Computed values

- bilayer of ZrSSe (S-Zr-Se from the bottom) in AbC BaC stacking, stacking written from the bottom layer up, anion sites capitalized: r²SCAN+rVV10 (remark: not checked against measurements) E$_{VBM}$(Γ) − E$_{vac}$ (top side) -6.265 eV, wavefunction weight on layer 1 from the bottom at the valence band edge E$_{v}$ 10 %, wavefunction weight on layer 2 from the bottom at the valence band edge E$_{v}$ 90 %, vacuum-aligned CBM at M (top-side vacuum reference) -5.300 eV, fraction of the CBM state localized on layer 1 from the bottom 100 %, fraction of the CBM state localized on layer 2 from the bottom 0.00 %
- bilayer of H-WSTe (S-W-Te from the bottom) in AbA CaC stacking, stacking written from the bottom layer up, anion sites capitalized: DFT (LDA) (remark: not checked against measurements; rough, as the gap is nearly or fully closed) valence band edge referenced to the upper vacuum level -3.397 eV, CBM vs. vacuum (top surface) -3.297 eV
- a bilayer of MoSiGeN4 (N-Si-N-Mo-N-Ge-N from the bottom) on MoSiGeN4 (N-Ge-N-Mo-N-Si-N from the bottom) in AbBcBbA BcCaCcB stacking, sites lettered from the bottom, anions in capitals: HSE06 on r²SCAN+rVV10 geometries (remark: not checked against measurements) E$_{VBM}$(Γ) − E$_{vac}$ (top side) -6.018 eV, wavefunction weight on layer 1 from the bottom at the valence band edge E$_{v}$ 96 %, wavefunction weight on layer 2 from the bottom at the valence band edge E$_{v}$ 4 %, CBM energy at the K point referenced to the top-surface vacuum level -4.296 eV, fraction of the CBM state localized on layer 1 from the bottom 0.00 %, fraction of the CBM state localized on layer 2 from the bottom 100 %
- untwisted (0°) bilayer of CdCl$_{2}$ atop HfSe$_{2}$ with the bottom-to-top stacking sequence AbC BcA, site order bottom to top, uppercase = anion, coherently strained layers: rev-vdW-DF2 (remark: not checked against measurements) valence band edge referenced to the upper vacuum level -5.723 eV, CBM vs. vacuum (top surface) -5.124 eV
- α-In$_{2}$Se$_{3}$-type single layer of AlGaSSe$_{2}$ whose five atomic planes run Se, Al, S, Ga, Se from the bottom up, polar start, lower cation fourfold and upper cation sixfold coordinated, relaxed: HSE06 on r²SCAN+rVV10 geometries (remark: not checked against measurements; the polar form has no barrier to reversal; another form is lower than the polar one) E$_{VBM}$(Γ) − E$_{vac}$ (top side) -6.832 eV, vacuum-aligned CBM at M (top-side vacuum reference) -4.663 eV
- bilayer of GaSe-type GaInS2 (S-In-Ga-S from the bottom) on GaSe in AbbA CaaC stacking, site order bottom to top, uppercase = anion, coherently strained layers: r²SCAN+rVV10 (remark: not checked against measurements) valence band maximum with respect to the top-side vacuum level, at 0.17 of the Γ→K distance -5.623 eV, wavefunction weight on layer 1 from the bottom at the valence band edge E$_{v}$ 83 %, wavefunction weight on layer 2 from the bottom at the valence band edge E$_{v}$ 17 %, conduction band edge at Γ with respect to the vacuum level above the slab -4.071 eV, fraction of the CBM state localized on layer 1 from the bottom 6 %, fraction of the CBM state localized on layer 2 from the bottom 94 %
- a parallel bilayer of Sb2Te3 in AbCaB CaBcA stacking, sites lettered from the bottom, anions in capitals: rev-vdW-DF2 (remark: not checked against measurements) valence band edge referenced to the upper vacuum level -4.910 eV, CBM vs. vacuum (top surface) -4.504 eV
- a 6-layer stack of MoS2 in AbA BcB CaC BcB CaC BcB stacking, sites lettered from the bottom, anions in capitals: optB86b-vdW (remark: not checked against measurements) valence band edge referenced to the upper vacuum level -5.456 eV, CBM vs. vacuum (top surface) -4.505 eV
- an SnS-type monolayer of Si2SeTe (Si and Se above, Si and Te below), relaxed from a polar start: HSE06 on r²SCAN+rVV10 geometries (remark: not checked against measurements; another form is lower than the polar one) VBM relative to the vacuum level above, at 0.75 of the Γ–X line measured from Γ -4.358 eV, conduction band minimum relative to the vacuum above (at 0.17 of the way from Y to S) -3.404 eV
- GaSe/HfSSe van der Waals heterostructure with GaSe below and HfSSe above, AbbA BcA stacked, HfSSe sequence Se-Hf-S from the bottom, site order bottom to top, uppercase = anion, coherently strained layers: r²SCAN+rVV10 (remark: not checked against measurements) valence band maximum with respect to the top-side vacuum level, at 0.17 of the Γ→K distance -5.954 eV, wavefunction weight on layer 1 from the bottom at the valence band edge E$_{v}$ 85 %, wavefunction weight on layer 2 from the bottom at the valence band edge E$_{v}$ 15 %, vacuum-aligned CBM at M (top-side vacuum reference) -4.937 eV, fraction of the CBM state localized on layer 1 from the bottom 0.00 %, fraction of the CBM state localized on layer 2 from the bottom 100 %
- bilayer of GaSe-type GaInSe2 (Se-Ga-In-Se from the bottom) on ZrSe2 in AbC BaaB stacking, site order bottom to top, uppercase = anion, coherently strained layers: DFT (LDA) (remark: not checked against measurements) valence band edge referenced to the upper vacuum level -6.049 eV, CBM vs. vacuum (top surface) -5.712 eV
- α-In$_{2}$Se$_{3}$-type monolayer Al$_{2}$Se$_{2}$Te (Se-Al-Te-Al-Se, bottom to top), polar start, lower cation fourfold and upper cation sixfold coordinated, relaxed: DFT (r2SCAN) (remark: not checked against measurements; another form is lower than the polar one) valence band edge referenced to the upper vacuum level -5.760 eV, CBM vs. vacuum (top surface) -4.926 eV